Computed values

InGaZnO4 (amorphous), In atom (neighbours O at 2.05, 2.06, 2.13 and 2.39 Å; H at 1.91 Å; nearest metal Zn at 3.17 Å; 1.86 Å from the defect) at an O vacancy holding one H (charge +1; as H on metal; the missing O was bonded to 3 In and 1 Ga; nearest metals In at 1.9 Å, In at 2.1 Å, Ga at 2.4 Å, In at 2.4 Å and Ga at 3.3 Å) / r²SCAN ΔSCF (remark: not checked against measurements; a learned potential made the glass; includes a lasting rearrangement of the glass; without the cell's charged background, about 0.2 eV higher per unit of positive charge) / In 3d core-level binding energy shift relative to the In average in the defect-free film: 0.24 eV